Crystal & Case & Functional & Remark & Initial-state O 1s core-level shift (CLS) from the mean O binding energy in the defect-free film [eV] & Initial-state contribution to the O 1s binding energy shift, referenced to the same atom with no defect present [eV] \\
\hline
amorphous InGaZnO4 with a low mass density of 5.24 g cm⁻³ & O atom (neighbours Zn at 2.06 Å (which has 3 O), In at 2.13 Å (5 O), In at 2.15 Å (6 O), In at 2.19 Å (5 O); 3.25 Å from the defect) at interstitial H (charge -1; as H on metal; nearest metals Zn at 1.6 Å, Zn at 1.7 Å, In at 3.3 Å, Zn at 3.4 Å and Zn at 3.4 Å) & DFT (r2SCAN) & not checked against measurements; a learned potential made the glass; usually not the lowest form at this charge; without the cell's charged background, about 0.2 eV higher per unit of positive charge; with the core hole its sign may differ & -0.33 & 0.41 \\